{"compound": "intermetallic Na3BaCa3", "space_group": "P-6m2, no. 187", "method": "DFT-r2SCAN", "total magnetic moment per atom [μ_B/atom]": 0.00}
{"compound": "SrTa2O6", "space_group": "Pnma", "method": "G0W0@r²SCAN", "n-type Fermi surface complexity factor Nv*K* from G0W0": 1.5, "me* (G0W0, lightest direction) [m_0]": 0.60, "G0W0 electron effective mass along the heaviest direction [m_0]": 4.31, "assured Fermi surface complexity factor for electrons from G0W0": 1.5, "assured conduction-band density of states effective mass in the G0W0 approximation [m_0]": 1.41}
{"compound": "rubidium monoxide", "space_group": "P-3m1, no. 164", "method": "optB86b-vdW", "total magnetic moment per atom [μ_B/atom]": 0.00}
{"compound": "PbSnGeTe3", "space_group": "Cm", "method": "DFT-HSE06", "computed direct gap Eg^dir [eV]": 0.76}